Simulation summary

compound; space group; system; theory; remark; total spin moment per cell [μ_B]; largest single-site spin moment (m_max) [μ_B]
Cs2ZnPo2; C2/c, monoclinic; Ga substituting for Zn, 1 of 6 replaced; optB86b-vdW; -; 0.928; 0.155
K2PdS2; Immm; Cu substituting for Pd, 1 in 7; DFT-PBEsol; -; 1; 0.322
BaCa2MgSi2O8; P-3, trigonal; Fe substituting for Si, 1 of 6 replaced; r2SCAN+rVV10; -; 4; 3.013
Cd5ZnSTe5; P3m1, trigonal; neutral vacant Cd site (site 4 of 5), periodic cell with 36 atoms; r2SCAN+D4; doubtful: the moment doesn't fit the electron count, so bands are partly filled on this k-mesh; 0.722; 0.071